Compound & Space group & Method & 11 component of the elastic stiffness tensor in Voigt notation [GPa] & 12 component of the elastic stiffness tensor in Voigt notation [GPa] & 13 component of the elastic stiffness tensor in Voigt notation [GPa] & 22 component of the elastic stiffness tensor in Voigt notation [GPa] & 23 component of the elastic stiffness tensor in Voigt notation [GPa] & 33 component of the elastic stiffness tensor in Voigt notation [GPa] \\
\hline
silver platinum oxide Ag$_{2}$Pt$_{3}$O$_{8}$ & C2/m, no. 12 & r²SCAN & 115 & 78.8 & 88.1 & 256 & 93.8 & 198 \\